First-principles data

NiGaMo₂O₈ [P1] by r2SCAN+U -> net magnetization 0.00 μ_B/atom
SrC₄H₄O₆·H₂O [P2₁] by r2SCAN+rVV10 -> net magnetization 0.00 μ_B/atom
Cd6GeO8 [Fm-3m], (210) surface by r2SCAN -> specific surface energy 1.09 J m⁻²
Ti₈Al₄CN₃ [P3̄m1], (011̄2)-oriented surface by r2SCAN -> work function φ 3.84 eV
OsGa₃ [P4₂/mnm] by r2SCAN, harmonic -> lowest zone-center optical phonon frequency from r2SCAN (imaginary modes shown as negative) 71 cm^-1, highest Γ-point phonon frequency without LO-TO splitting (r2SCAN) 307 cm^-1, softest cell-doubling zone-boundary phonon in r2SCAN (imaginary frequencies given as negative) 61 cm^-1, wavenumber of the largest imaginary mode at the r²SCAN level (written as negative, 0 if absent) 0 cm^-1, phonon cutoff frequency from r2SCAN 330 cm^-1, mean vibrational frequency from the r²SCAN functional 164 cm^-1
ErSiO [R-3m] by r2SCAN -> κ_lat along the a axis at room temperature from the phonon Boltzmann equation in r2SCAN 18.07 W/(m·K), b-axis κl at room temperature obtained by solving the BTE with the r²SCAN functional 18.07 W/(m·K), c-axis lattice thermal conductivity at room temperature from the Boltzmann transport equation with r2SCAN 7.61 W/(m·K), thermal-conductivity-weighted median phonon mean free path at room temperature from r2SCAN BTE calculations 63.0 nm, isotopically pure average lattice thermal conductivity at room temperature (r2SCAN, BTE) 14.80 W/(m·K), four-phonon scattering fraction for heat-carrying modes at room temperature from the Boltzmann transport equation with r2SCAN 3.6 %
ZrNb₅C₆ [C2/m], (131)-oriented surface by r2SCAN -> specific surface energy 1.59 J m⁻²
ε-FeSi [P2₁3] by PBEsol -> E_form -0.62 eV per atom [experiment: formation enthalpy = -19 kcal/mol (298 K)]
IrGeAs [P21/c], (10-1) surface by r2SCAN -> specific surface energy 1.27 J m⁻²
La₂InTe [P4/mmm], (212)-oriented surface by r2SCAN+rVV10 -> work function φ 3.22 eV
LuZn3GaO6 [R3m] by r2SCAN -> bulk elastic modulus 163 GPa
Sr₂Nb₂O₇ [C2/m], (132)-oriented surface by r2SCAN -> specific surface energy 0.75 J m⁻²
Sc3Al5O12 [Ia-3d] by r2SCAN, Reuss's bound at 300 K -> r2SCAN Reuss-averaged bulk modulus at room temperature 185.1 GPa
Sm₃GaO₆ [Cmc2₁], (110)-oriented surface by r2SCAN (remark: 4f levels left out) -> VBM depth below vacuum 5.32 eV
Li₂In₂GeS₆ [Cc] by r2SCAN, static, by perturbation theory -> maximum static SHG coefficient for parallel polarizations 8.67 pm/V, powder-averaged static SHG coefficient 4.71 pm/V
CoTi2O5 [Cmcm] by r2SCAN+U -> bulk elastic modulus 188 GPa
Rb2BaPt2(CN)8 [P4/mmm] by G0W0@r2SCAN (with r2SCAN's spin-orbit coupling added) -> computed direct bandgap Eg,dir (G0W0 with SOC) 3.70 eV, computed Eg,dir − Eg (G0W0+SOC) 0.00 eV
HgInPSe [R3m] by r2SCAN+rVV10 -> net magnetization 0.00 μ_B/atom
NaPd6PuO8 [Pm-3] by r2SCAN -> bulk elastic modulus 171 GPa
gamma-Fe2SiO4 [Fd-3m] by r2SCAN, with a core hole -> site-averaged oxygen 1s XPS binding energy calculated with a core hole 531.36 eV, range of O 1s core-level binding energies across sites 0.21 eV
LiCaAlN₂ [P2₁/c] by HSE06 -> computed VBM–CBM gap 4.02 eV
Sr₄SnO₆ [R3̄c] by r2SCAN -> κ_lat along the a axis at room temperature from the phonon Boltzmann equation in r2SCAN 3.02 W/(m·K), b-axis κl at room temperature obtained by solving the BTE with the r²SCAN functional 3.02 W/(m·K), c-axis lattice thermal conductivity at room temperature from the Boltzmann transport equation with r2SCAN 4.70 W/(m·K), thermal-conductivity-weighted median phonon mean free path at room temperature from r2SCAN BTE calculations 21.8 nm, isotopically pure average lattice thermal conductivity at room temperature (r2SCAN, BTE) 3.59 W/(m·K), four-phonon scattering fraction for heat-carrying modes at room temperature from the Boltzmann transport equation with r2SCAN 8.0 %
Ba₄SrO₅ [R3̄m] by TASK -> computed VBM–CBM gap 3.57 eV
InSb3Se6 [P21/m] by r2SCAN+rVV10 -> E_form -0.36 eV per atom